r2SCAN+rVV10 run on SnS-type monolayer of SnSiS2 (Si and S above, Sn and S below), optimized from a polar starting geometry (remark: not checked against measurements; another form is lower than the polar one) finished: lattice period along the armchair axis = 4.734 Å, lattice parameter in the zigzag direction = 3.560 Å, out-of-plane distance Δz between the two surface atomic planes = 2.72 Å, off-center displacement of the metal ions along the armchair axis = 0.719 Å, in-plane electric polarisation (P_2D) = 536 pC/m, electrostatic potential difference (top vacuum minus bottom vacuum) = -1.119 V
GGA-PBEsol run on SnS-structured monolayer SnGeSSe with Ge and Se uppermost and Sn and S lowermost, optimized from a polar starting geometry (remark: not checked against measurements) finished: lattice period along the armchair axis = 4.115 Å, lattice parameter in the zigzag direction = 3.996 Å, out-of-plane distance Δz between the two surface atomic planes = 2.67 Å, off-center displacement of the metal ions along the armchair axis = 0.227 Å, in-plane electric polarisation (P_2D) = 235 pC/m, electrostatic potential difference (top vacuum minus bottom vacuum) = -0.441 V